## Ge2PbC3 in P3m1, substitutional P impurity at the Pb site, 1 in every 4 substituted
PBE results
density of states within about 0.4 eV of the Fermi level: 0.206 states/eV per atom

## Hf3C2N in C2/m
PBE results
density of states within about 0.4 eV of the Fermi level: 0.187 states/eV per atom

## CsCl-type MgPd in Pm-3m
PBEsol results
density of states within about 0.4 eV of the Fermi level: 0.367 states/eV per atom

## WTiMoS6 in P3m1, neutral missing W atom, 36-site supercell
GFN1-xTB (tight binding) results
density of states within about 0.4 eV of the Fermi level: 0.330 states/eV per atom

## AgCu2Sn in Pmn2_1
PBE results
density of states within about 0.4 eV of the Fermi level: 0.258 states/eV per atom

## SnSi5C4Ge2 in P3m1, substitutional Al impurity at the Si site (site 4 of 5), 1 in every 15 substituted
GFN1-xTB (tight binding) results
density of states within about 0.4 eV of the Fermi level: 0.113 states/eV per atom

## ordered Sn1.5Ge1.5C in R3m
r2SCAN results
density of states within about 0.4 eV of the Fermi level: 0.423 states/eV per atom

## Pd5CdSe in P4/mmm, substitutional Pt impurity at the Pd site (11-fold site), 10% Pt doping
r2SCAN results
density of states within about 0.4 eV of the Fermi level: 0.336 states/eV per atom

## Fe4C in Pm-3m
LDA results
remark: doubtful
density of states within about 0.4 eV of the Fermi level: 1.286 states/eV per atom
spin polarisation near the Fermi level: 29.19 %

## FeB-type hafnium monosilicide in Pnma, neutral Si self-interstitial, 32-site supercell
PBEsol results
density of states within about 0.4 eV of the Fermi level: 0.340 states/eV per atom

## Ti2AgCu in P4mm
r2SCAN results
density of states within about 0.4 eV of the Fermi level: 0.562 states/eV per atom

## HfZr3TiN5 in R3m, substitutional C impurity at the N site (site 1 of 5), 20% C doping
r2SCAN results
density of states within about 0.4 eV of the Fermi level: 0.314 states/eV per atom

## K2Ba3Sr2Ca in R3m
PBE results
density of states within about 0.4 eV of the Fermi level: 1.436 states/eV per atom
energy of mixing from K2Ba3Sr3 and K2Ba3Ca3 in the R3m structure: 8.346 meV/atom

## Ta2VN3 in P-6, substitutional Hf impurity at the Ta site (6-fold site), 8.33% Hf doping
AM05 results
density of states within about 0.4 eV of the Fermi level: 0.199 states/eV per atom

## MnP-type platinum silicide, neutral Si on the Pt site, 32-site supercell
optB88-vdW results
density of states within about 0.4 eV of the Fermi level: 0.284 states/eV per atom

## WN in P63mc
PBE results
density of states within about 0.4 eV of the Fermi level: 0.638 states/eV per atom

## FeNi3S4, free-standing 2D crystal
LDA results
density of states within about 0.4 eV of the Fermi level: 0.976 states/eV per atom
spin polarisation near the Fermi level: 15.64 %
largest spin moment on one atom: 1.316 μB

## WNb2 in P-3m1, neutral missing W atom, biaxially strained by +1% in the (0001) plane ({111} in cubic notation), cell of 27 atoms
r2SCAN results
density of states within about 0.4 eV of the Fermi level: 0.973 states/eV per atom

## Fe6PtPd in P4/mmm, substitutional Pb impurity at the Pt site, 1 in every 4 substituted
r2SCAN results
density of states within about 0.4 eV of the Fermi level: 0.877 states/eV per atom
spin polarisation near the Fermi level: -70.86 %
largest spin moment on one atom: 3.023 μB

## Si7CGe6 in Cm
PBE results
density of states within about 0.4 eV of the Fermi level: 0.072 states/eV per atom

## ZrAlB4 in Pmmm, C substituting for B (site 1 of 2), 1 in 16
LDA results
density of states within about 0.4 eV of the Fermi level: 0.192 states/eV per atom

## FeCo2Ni3Pd2 in Pm
PBEsol results
density of states within about 0.4 eV of the Fermi level: 1.127 states/eV per atom
spin polarisation near the Fermi level: -62.50 %
largest spin moment on one atom: 2.774 μB
energy of mixing from FeCo2Ni5 and FeCo2Pd5 in the Pm structure: 51.73 meV/atom

## C40 vanadium disilicide, substitutional Ge impurity at the Si site, 5.56% Ge doping
PBEsol results
density of states within about 0.4 eV of the Fermi level: 0.469 states/eV per atom

## BaPtP in P2_13, substitutional K impurity at the Ba site, 25% K doping
WC results
remark: doubtful: the average over energy may be far from the value at the Fermi level itself, and can even change the other way
density of states within about 0.4 eV of the Fermi level: 0.391 states/eV per atom